Task: estimate the PBEsol result for KNaAg2C4N4 (space group P2/m).
Answer: avg. distance from Na to its 6 NNs 2.549 angstrom and avg. distance from K to its 6 NNs 2.778 angstrom

Q: What does r²SCAN give for monoclinic CdI4LiNa (space group P2/m)?
A: The avg. distance from Na to its 6 NNs is 3.196 angstrom and the avg. distance from Li to its 6 NNs is 3.025 angstrom.